[DFT (r2SCAN)] amorphous 2:1:2 indium-gallium-zinc oxide, O atom (bonded to 2 In, 1 Ga and 1 Zn; 3.97 Å from the defect) at interstitial H (charge -1; as H on metal; nearest metals Ga at 1.7 Å, In at 1.9 Å, In at 3.0 Å, Ga at 3.0 Å and In at 3.2 Å) (remark: such values missed their lab check; a learned potential made the glass; usually not the lowest form at this charge): ¹⁷O quadrupole coupling C_Q (eQV_zz/h) = 2.98 MHz, quadrupolar asymmetry = 0.83
[HSE06 on r2SCAN geometries] a-InGaZnO4 model prepared by cooling at 270 K/ps, O atom (bonded to 2 Ga; 3.87 Å from the defect) at an O vacancy holding one H (charge +1; as H on metal; the missing O was bonded to 1 In, 1 Ga and 1 Zn; nearest metals Ga at 2.0 Å, In at 2.1 Å, Zn at 2.7 Å, In at 3.1 Å and Ga at 3.4 Å) (remark: such values missed their lab check; a learned potential made the glass): ¹⁷O quadrupole coupling C_Q (eQV_zz/h) = -5.77 MHz
[r2SCAN with semicore states] amorphous In-Zn oxide (In:Zn = 1:5), O atom (bonded to 1 In and 3 Zn at 1.96 to 2.24 Å), defect-free, quenched sample 1 (remark: such values missed their lab check; a learned potential made the glass): ¹⁷O quadrupole coupling C_Q (eQV_zz/h) = -1.73 MHz
[HSE06 on r2SCAN geometries] amorphous In-Ga-Zn oxide (In:Ga:Zn = 4:1:1), O atom (bonded to 2 In and 1 Ga; 2.76 Å from the defect) at an O vacancy holding two H (charge 0; as two H on metals; the missing O was bonded to 3 In and 1 Ga; nearest metals In at 2.2 Å, In at 2.2 Å, In at 2.2 Å, Ga at 2.3 Å and In at 3.1 Å) (remark: such values missed their lab check; a learned potential made the glass): ¹⁷O quadrupole coupling C_Q (eQV_zz/h) = 4.92 MHz
[LAK on r2SCAN geometries] amorphous 2:1:3 indium-gallium-zinc oxide, O atom (bonded to 3 In and 1 Zn at 2.01 to 2.37 Å), defect-free, quenched sample 2 (remark: such values missed their lab check; a learned potential made the glass): ¹⁷O quadrupole coupling C_Q (eQV_zz/h) = 2.22 MHz
[LAK on r2SCAN geometries] amorphous In-Zn mixed oxide with a molar In-to-Zn ratio of 1:3, O atom (bonded to 1 In and 3 Zn; 3.57 Å from the defect) at interstitial H (charge -1; as a hydroxyl; nearest metals Zn at 2.3 Å, Zn at 2.4 Å, Zn at 2.5 Å, Zn at 2.7 Å and Zn at 2.9 Å) (remark: such values missed their lab check; a learned potential made the glass; it may ionize in a larger cell; metals trap two of the electrons, and in HSE06 such forms are almost never as stable as charge +1; includes a lasting rearrangement of the glass): ¹⁷O quadrupole coupling C_Q (eQV_zz/h) = -2.68 MHz
[HSE06 on r2SCAN geometries] amorphous In-Ga-Zn oxide (In:Ga:Zn = 1:1:2), O atom (bonded to 1 Ga and 2 Zn; 3.34 Å from the defect) at an O vacancy holding two H (charge +2; as one H on metal and a hydroxyl; the missing O was bonded to 2 In and 2 Zn; nearest metals In at 2.0 Å, Zn at 2.5 Å, In at 2.8 Å, Zn at 3.1 Å and Zn at 3.5 Å) (remark: such values missed their lab check; a learned potential made the glass): ¹⁷O quadrupole coupling C_Q (eQV_zz/h) = 5.26 MHz
[LAK on r2SCAN geometries] amorphous 2:2:1 indium-gallium-zinc oxide, O atom (bonded to 2 Ga and 1 Zn at 1.83 to 1.94 Å), defect-free, quenched sample 8 (remark: such values missed their lab check; a learned potential made the glass): ¹⁷O quadrupole coupling C_Q (eQV_zz/h) = 5.42 MHz
[HSE06 on r2SCAN geometries] amorphous In-Ga-Zn oxide (In:Ga:Zn = 4:2:3), O atom (bonded to 4 In; 2.70 Å from the defect) at an O vacancy holding one H (charge +1; as H on metal; the missing O was bonded to 3 In and 1 Zn; nearest metals In at 2.1 Å, In at 2.3 Å, Zn at 2.4 Å, In at 2.7 Å and Zn at 3.1 Å) (remark: such values missed their lab check; a learned potential made the glass): ¹⁷O quadrupole coupling C_Q (eQV_zz/h) = -4.00 MHz
[r2SCAN with semicore states] amorphous Ga-Zn oxide (Ga:Zn = 1:1), O atom (bonded to 1 Ga and 3 Zn at 1.89 to 2.06 Å), defect-free, quenched sample 1 (remark: such values missed their lab check; a learned potential made the glass): ¹⁷O quadrupole coupling C_Q (eQV_zz/h) = 1.67 MHz
[LAK on r2SCAN geometries] amorphous 10:1:1 indium-gallium-zinc oxide, O atom (bonded to 2 In and 1 Zn; 3.04 Å from the defect) at interstitial H (charge -1; as H on metal; nearest metals In at 1.7 Å, In at 2.2 Å, Zn at 2.3 Å, Zn at 3.4 Å and In at 3.5 Å) (remark: such values missed their lab check; a learned potential made the glass; usually not the lowest form at this charge; includes a lasting rearrangement of the glass): ¹⁷O quadrupole coupling C_Q (eQV_zz/h) = 4.24 MHz
[LAK on r2SCAN geometries] non-crystalline Ga2O3, O atom (bonded to 3 Ga; 3.36 Å from the defect) at interstitial H (charge +1; as a hydroxyl; nearest metals Ga at 2.3 Å, Ga at 2.4 Å, Ga at 2.5 Å, Ga at 2.7 Å and Ga at 3.1 Å) (remark: such values missed their lab check; a learned potential made the glass): ¹⁷O quadrupole coupling C_Q (eQV_zz/h) = 5.97 MHz
[LAK on r2SCAN geometries] non-crystalline In2O3, O atom (of a hydroxyl; neighbours In at 2.18 Å (which has 5 O), In at 2.20 Å (6 O), In at 2.25 Å (5 O); H at 0.972 Å; 0.97 Å from the defect) at interstitial H (charge +1; as a hydroxyl; nearest metals In at 2.6 Å, In at 2.6 Å, In at 2.7 Å, In at 3.1 Å and In at 3.3 Å) (remark: such values missed their lab check; a learned potential made the glass): ¹⁷O quadrupole coupling C_Q (eQV_zz/h) = -6.78 MHz, quadrupolar asymmetry = 0.43
[HSE06 on r2SCAN geometries] amorphous 1:1:4 indium-gallium-zinc oxide, O atom (bonded to 2 In and 2 Zn; 3.05 Å from the defect) at an O vacancy (charge +2; the missing O was bonded to 1 In, 1 Ga and 1 Zn; nearest metals In at 2.2 Å, Zn at 2.3 Å, Ga at 2.8 Å, Zn at 3.1 Å and Zn at 3.4 Å) (remark: such values missed their lab check; a learned potential made the glass): ¹⁷O quadrupole coupling C_Q (eQV_zz/h) = 2.42 MHz
[LAK on r2SCAN geometries] amorphous 1:3:6 indium-gallium-zinc oxide, O atom (bonded to 2 Ga and 2 Zn; 3.25 Å from the defect) at an O vacancy holding two H (charge +2; as one H on metal and a hydroxyl; the missing O was bonded to 1 In, 1 Ga and 2 Zn; nearest metals Ga at 1.9 Å, Zn at 2.0 Å, Zn at 2.2 Å, In at 3.1 Å and Ga at 3.5 Å) (remark: such values missed their lab check; a learned potential made the glass): ¹⁷O quadrupole coupling C_Q (eQV_zz/h) = 2.66 MHz
[DFT (r2SCAN)] amorphous In-Ga mixed oxide with a molar In-to-Ga ratio of 1:5, O atom (bonded to 3 Ga; 3.20 Å from the defect) at interstitial H (charge -1; as a hydroxyl; nearest metals Ga at 2.4 Å, Ga at 2.7 Å, In at 2.7 Å, Ga at 2.9 Å and Ga at 3.6 Å) (remark: such values missed their lab check; a learned potential made the glass; metals trap two of the electrons, and in HSE06 such forms are almost never as stable as charge +1; includes a lasting rearrangement of the glass): ¹⁷O quadrupole coupling C_Q (eQV_zz/h) = 5.17 MHz, quadrupolar asymmetry = 0.68